Within r2SCAN+SOC, HfCuGa in P63/mmc is found to have an average DOS within approximately ±0.4 eV of the Fermi level of 0.577 states/eV per atom. A free-standing 2D crystal of STeW was studied in LDA (remark: doubtful), where its electron affinity χ equals 3.27 eV. BiLu2O2 in I4/mmm, #139 was studied in PBEsol (remark: doubtful), where its R(589 nm) equals 4.595 % and its n(589 nm) equals 1.468. Se2V in P-3m1, #164 was studied in r2SCAN+SOC, where its average DOS within approximately ±0.4 eV of the Fermi level equals 0.588 states/eV per atom, its maximum local spin moment equals 1.267 μ_B and its magnitude of the largest atomic orbital magnetic moment equals 0.026 μ_B.